First-principles data

Crystal & Space group & Case & Functional & Remark & Calculated E_gap (HOMO-LUMO) [eV] \\
\hline
CdHgZnTe₃ & P3m1, #156 & indium substituting for mercury (In_Hg), at a (0001) biaxial strain of -2.4% (ordered structure's axes), site fraction 1/4 & DFT (PBEsol) & - & 0.000 \\
α-SnS & Pnma & In substituting for Sn, 25% In & DFT (PBE) & - & 0.000 \\
In₃As₂Sb & P1, #1 & - & hybrid DFT (HSE06) & doubtful: the step to a band edge, which was taken from another method's bands, may not hold here & 0.063 \\
Ge5Si & Cm & neutral Ge vacancy (next to 2 Ge and 2 Si), 30-atom cell & hybrid DFT (HSE06) & - & 0.000 \\
MoSi2-type FeAl2 & I4/mmm & Ag substituting for Fe, 20% Ag & DFT (PBE) & doubtful: the moment doesn't fit the electron count, so bands are partly filled on this k-mesh & 0.000 \\
Ga₃AsSb₂ & Pm, #6 & - & DFT (r2SCAN) & - & 0.157 \\
Ge4Si3 & Cm & neutral Si vacancy (site 5 of 6), 42-atom cell & DFT (PBEsol) & - & 0.000 \\
In₂Ga₃AlSb₆ & P3m1, #156 & neutral vacant indium site (Va_In) (site 1 of 2), calculated in a cell of 36 atoms & hybrid DFT (HSE06) & - & 0.000 \\
Tl₂Ga₂Se₃Te & R3m, #160 & - & PBE+D3(BJ) & - & 0.000 \\
In₅GaP₃As₃ & P3m1, #156 & - & PBE+D3(BJ) & - & 0.053 \\
Ge₅Si₃ & P1, #1 & - & GFN1-xTB (tight binding) & - & 0.114 \\
anti-CdCl2-type Cs₂O & - & fluorine substituting for oxygen (F_O), biaxial ε_∥ = +2% on (0001), 25% F & DFT (PBEsol) & - & 0.000 \\